Task: estimate the PBEsol + Kubo-Greenwood result for randomly distributed Pd_Ir substitutional defects in iridium (#225) (2.9 per 100 lattice sites, atoms at rest, averaged over directions) (remark: spin-orbit coupling, which is left out, would probably raise it).
Answer: electrical resistivity in the T → 0 limit 4.0 μΩ cm and specific residual resistivity of the defects ρ_0/c 1.4 μΩ cm per % of sites

Task: estimate the LDA + Kubo-Greenwood on PBEsol geometries result for amorphous Ru48Si12N40 (melt-quenched, atoms at rest) (remark: the same calculation in r2SCAN missed its lab check on glasses; some light atoms bonded to each other; quenched so fast that a real film may be bonded otherwise; not fully relaxed; a learned potential made the glass).
Answer: resistivity at 0 K 240 μΩ cm

Task: estimate the r²SCAN + Kubo-Greenwood on PBEsol geometries result for site-exchange disorder in YAl intermetallic (#63) (long-range order parameter 0.75, where 1 is ordered and 0 random, atoms at rest, averaged over directions) (remark: not checked against measurements; even the perfect host changes shape in PBEsol, so it may not keep this structure; the lattice partly rebuilt itself on relaxing; a cell changed shape, which a film might not allow).
Answer: electrical resistivity in the T → 0 limit 192 μΩ cm

Task: estimate the PBEsol + Kubo-Greenwood result for randomly distributed Ru_Cu substitutional defects in copper dialuminide (#140) (2.9 per 100 lattice sites, or 9% of the Cu sites, atoms at rest, averaged over directions).
Answer: electrical resistivity in the T → 0 limit 18.5 μΩ cm and specific residual resistivity of the defects ρ_0/c 6.5 μΩ cm per % of sites

Q: What does r²SCAN + Kubo-Greenwood on PBEsol geometries give for randomly distributed F_Mo substitutional defects in molybdenum (#229) (3.0 per 100 lattice sites, atoms at rest, averaged over directions) (remark: many defects may have changed form on relaxing)?
A: The electrical resistivity in the T → 0 limit is 29.2 μΩ cm and the specific residual resistivity of the defects ρ_0/c is 9.7 μΩ cm per % of sites.

Task: estimate the r²SCAN + Kubo-Greenwood on PBEsol geometries result for randomly distributed S_W substitutional defects in tungsten (#229) (6.0 per 100 lattice sites, atoms at rest, averaged over directions) (remark: spin-orbit coupling, which is left out, would probably raise it; not fully relaxed).
Answer: electrical resistivity in the T → 0 limit 75.2 μΩ cm and specific residual resistivity of the defects ρ_0/c 13 μΩ cm per % of sites

Q: What does PBEsol + Kubo-Greenwood give for randomly distributed W_Rh substitutional defects in rhodium metal (#225) (12.0 per 100 lattice sites, atoms at rest, averaged over directions)?
A: The electrical resistivity in the T → 0 limit is 29.0 μΩ cm and the specific residual resistivity of the defects ρ_0/c is 2.4 μΩ cm per % of sites.

Q: What does r²SCAN + Kubo-Greenwood on PBEsol geometries give for randomly distributed Ru_Al substitutional defects in scandium trialuminide (#221) (12.0 per 100 lattice sites, or 16% of the Al sites, atoms at rest, averaged over directions)?
A: The electrical resistivity in the T → 0 limit is 133 μΩ cm and the specific residual resistivity of the defects ρ_0/c is 11 μΩ cm per % of sites.